Calculated properties

hexagonal Ba1 Pd5 (P6/mmm), (10-10) facet, terminated by Pd over 2 Pd by r2SCAN => work function 5.31 eV
monoclinic Cu3 Ga3 Se2 Te4 (C2), electron self-trapping by r²SCAN+rVV10 (remark: no self-trapped carrier was found) => trapping energy 0.00 eV
wurtzite AlN (P63mc), Ga on Al's site next to Hf on Al's site by HSE06 (remark: shallow levels aren't counted) => highest stable charge 1 e, lowest stable charge -1 e
L21 Cu2ZrIn, Cu interstitial migration, path: the easiest by r²SCAN on a learned potential's paths => migration barrier 0.04 eV
rhombohedral Ca2 Ga2 Zn15 (R-3m), dilute Al impurity by r2SCAN (remark: it replaces Ga) => heat of solution at saturation -0.03 eV, change of volume -0.3 Å³ per solute atom
tetragonal Ba4 Hf3 O10 (I4/mmm), Al at the Hf position, site 4e at 0 0 0.14 by r²SCAN with HSE06 band edges => unpaired electrons (charge +1) 0.00, unpaired electrons (charge 0) 1, unpaired electrons (charge -1) 0.00
monoclinic Ba2 O6 Sr1 W1 (C2/m), H interstitial by r²SCAN with HSE06 band edges => unpaired electrons (charge +1) 0.00, unpaired electrons (charge 0) 1, unpaired electrons (charge -1) 0.00
CdSn2O2Br2 (C2/m) by r²SCAN+rVV10 => exfoliation energy 17.4 meV/Å², exfoliation energy 58 meV/atom, layer ionisation energy 6.13 eV
double perovskite NiMnSc2O6, (001) facet, terminated by a half-occupied layer of Sc2O2 over O by r²SCAN+U => outer atoms move out from slab middle (O) 0.04 Å, outer atoms move out from slab middle (Sc) -0.37 Å
orthorhombic B1 Ba2 F1 N2 (Pnma), N on the F site by r²SCAN with HSE06 band edges => emission width at 300 K (hole capture at charge -2) 0.50 eV
Ga1 N1, Mg–F defect pair (Mg_Ga–F_N) by HSE06 => binding energy (positive if they attract) (Fermi level at the valence band's top) 1.36 eV, binding energy (positive if they attract) (Fermi level at mid-gap) 1.49 eV, binding energy (positive if they attract) (Fermi level at the conduction band's bottom) 0.75 eV, binding energy (positive if they attract) (between neutral defects) 3.53 eV
tetragonal Ni1 Ru1 Y2 (P4/mmm), (102) facet, terminated by Ni1 Ru1 Y2 over Ni1 Ru1 Y2 by r2SCAN => work function 3.46 eV
β-Ga2O3 (C2/m), Ca on Ga's site next to Ti on Ga's site by r2SCAN => transition level above valence band (+1/0) -0.09 eV
tetragonal ordered Hg0.25Cd0.75Te (P-4m2), Te on the Cd site, site 2f at 0.5 0.5 0.25 by r²SCAN+rVV10 with HSE06 band edges (remark: further charges may be stable) => transition level above valence band (+2/+1) 0.20 eV, transition level below conduction band (+2/+1) 0.92 eV, transition level above valence band (+1/0) 0.33 eV, transition level below conduction band (+1/0) 0.79 eV, transition level above valence band (0/-2) 0.97 eV, transition level below conduction band (0/-2) 0.15 eV
zinc-blende GaP (F-43m), N on P's site next to Si on Ga's site by HSE06 => transition level above valence band (+1/0) 1.77 eV, transition level below conduction band (+1/0) 0.47 eV, transition level above valence band (0/-1) 1.83 eV, transition level below conduction band (0/-1) 0.40 eV
trigonal ordered Ge0.75Si0.25O2 (P3221), O vacancy, site 6c at 0.19 0.55 0.92 by r²SCAN with HSE06 band edges (remark: further charges may be stable) => zero phonon line (hole capture at charge -1) 5.42 eV, relaxation energy (hole capture at charge -1) 1.21 eV, mean phonon energy (hole capture at charge -1) 63 meV, classical barrier to nonradiative capture (hole capture at charge -1) 3.68 eV, emission peak if radiative (hole capture at charge -1) 4.22 eV, emission width at 300 K (hole capture at charge -1) 0.71 eV
orthorhombic Ge2 Ir1 Tb1 (Immm), (103) facet, terminated by TbGe2 over 2 Ge by r2SCAN => outer atoms move out from slab middle (Tb) -0.17 Å, outer atoms move out from slab middle (Ge) -0.06 Å
rhombohedral Hf1 Nb3 O6 (R-3), (21-34) facet, terminated by Hf1 Nb3 O6 over Hf1 Nb3 O6, from the bulk band edges by HSE06 => electron affinity 2.51 eV
β-CoGa, dilute Sr impurity by r2SCAN (remark: it replaces Ga) => heat of solution at saturation 5.05 eV, change of volume 16.0 Å³ per solute atom
hexagonal La2O3 (P-3m1), H–Zr defect pair (H_i–Zr_La) by r2SCAN => transition level above valence band (+2/0) 2.58 eV, transition level above valence band (0/-2) 4.08 eV
open-framework Si (Si24), lattice vacancy, site 8f at 0 0.03 0.09, in the growth that favours it most by r²SCAN with HSE06 band edges (remark: In silicon so small a cell misses the pairing of the vacancy's bonds, so +1 comes out stable, which it isn't, and in r2SCAN the levels were 0.4 eV off) => formation energy with Fermi level in mid gap 3.70 eV
monoclinic Ni1 S2 Se4 V2 (C2/m) by r²SCAN+rVV10 => exfoliation energy 25.3 meV/Å², exfoliation energy 79 meV/atom, layer states at Fermi level 0.26 per eV per atom, layer band overlap 0.56 eV, layer work function 5.46 eV
Mo2GaC MAX phase (P63/mmc), Ga–Mo antisite pair, charge: 0 by r2SCAN (remark: ends as another defect, in which an exchanged atom lies far from the site that it was given) => energy to exchange two nearby atoms 2.83 eV
bixbyite In2O3 (Ia-3), Cl interstitial by r²SCAN with HSE06 band edges (remark: further charges may be stable) => emission width at 300 K (hole capture at charge -1) 0.47 eV
ZnInGaO4 (Cmcm), Zn vacancy, in the growth that favours it most by r²SCAN with HSE06 band edges => formation energy with Fermi level at valence band top (charge +2) 2.99 eV, formation energy with Fermi level at valence band top (charge +1) 3.58 eV, formation energy with Fermi level at valence band top (charge 0) 3.53 eV, formation energy with Fermi level at valence band top (charge -1) 4.81 eV, formation energy with Fermi level at valence band top (charge -2) 6.54 eV
Li4GeO4 (Cmcm), F on O's site, site 8f at 0 0.2 0.51 by HSE06 => transition level above valence band (+1/0) 4.44 eV, transition level below conduction band (+1/0) 1.75 eV, transition level above valence band (0/-1) 4.50 eV, transition level below conduction band (0/-1) 1.69 eV
trigonal Mg1 N2 Zn2 (P-3m1), (0001) facet, terminated by Zn over N, from the bulk band edges by HSE06 => electron affinity 2.49 eV
zinc-blende GaAs (F-43m), B on Ga's site next to a vacancy of As by r2SCAN (remark: B_Ga–v_As can rearrange into a lower defect) => transition level above valence band (+3/+1) -0.12 eV
m-HfO2, vacancy–Mg defect pair (V_O–Mg_Hf) by HSE06 => net spin moment (charge 0) 0 μB, net spin moment (charge -1) 1 μB, net spin moment (charge -2) 0 μB
orthorhombic Al1 Sb3 Sr3 (Cmce), H interstitial, in the growth that favours it most by r²SCAN+rVV10 with HSE06 band edges => formation energy with Fermi level in mid gap 1.33 eV
inverse spinel Mg2SnO4 (Imma), neutral O vacancy, site 8h at 0 0.02 0.24, O-rich by r2SCAN => formation energy 5.08 eV
Mg2CdSeS2 (Cmc21), S vacancy, in the growth that favours it most by r²SCAN+rVV10 with HSE06 band edges (remark: further charges may be stable) => formation energy with Fermi level at valence band top (charge +2) -1.26 eV, formation energy with Fermi level at valence band top (charge +1) 0.60 eV, formation energy with Fermi level at valence band top (charge 0) 2.06 eV